1. RhCo2Ni2C2 (Pbam): DFT (PBE) magnetic moment per atom 0.06 μB per atom
2. In2GaAlSb4 (Cm): DFT (PBE) heat of formation -0.14 eV/atom
3. rutile TiO2 (P42/mnm), strained +3% in shear between [100] and [001]: DFT (PBEsol) mean electronic dielectric constant ε_∞ 7.971, isotropically averaged refractive index n(λ → ∞) 2.823 [lab value: unstrained TiO2 (rutile, P42/mnm): electronic permittivity 7.37 (weighted mean over directions), refractive index 2.76 (average)]
4. BaSrGe2O6 (P4/mmm): rigid-ion Morse (force field) incompressibility 194 GPa
5. Zr5CrSb2 (I4/mcm): DFT (PBE) highest spin magnetic moment among all atomic sites 0.000 μB
6. BaCaTi2O6 (Pmm2): MACE-MPA-0+D3(BJ) (machine-learned potential) V/N 12.4 Å³ per atom
7. MgZnW2O8 (P2), under biaxial strain of +3% in the (001) plane: hybrid DFT (HSE06) computed VBM–CBM gap 4.33 eV
8. K2SbNbO6 (Fm-3m): DFT (PBE) V/N 13.0 Å³ per atom
9. tetragonal ZrO2: DFT (PBEsol) computed minimum vertical band gap 4.095 eV [lab value: ZrO2 (tetragonal, P42/nmc): smallest direct gap 5.87 eV (film, nanostructure, 5 nm layers in Al2O3 nanolaminate, Al2O3 absorption subtracted, optical transmission and reflection)]
10. Sn5Ge3O8 (Imm2): r2SCAN+rVV10 V/N 15.9 Å³ per atom
11. GeSiO4 (P21/c), +0.5% strain applied along the [010] axis: PW91 computed VBM–CBM gap 3.05 eV
12. NiPtCu6 (Fm-3m): DFT (r2SCAN) heat of formation -0.05 eV/atom
13. KH2PO3S (Cm), under biaxial strain of -0.5% in the (010) plane: DFT (LDA) effective mass of electrons 0.44 m0
14. Sc2Te3 (C2/c), +1% biaxial strain in the (001) plane: DFT (PBEsol) (remark: without LO-TO splitting) highest-frequency Γ mode without LO–TO splitting 226 cm⁻¹
15. Fe4Pt (I4/mmm): revPBE DOS within ~0.2 eV of E_F 0.854 states/eV per atom, spin polarization near E_F -68.06 %, highest spin magnetic moment among all atomic sites 2.880 μB
16. cubic perovskite CsCaF3: DFT (PBEsol) lowest optical phonon frequency at Γ (imaginary shown as negative) 85.08 cm⁻¹, mean electronic dielectric constant ε_∞ 2.409, isotropically averaged refractive index n(λ → ∞) 1.552, birefringence n_∥ − n_⊥ relative to the optic axis 0.000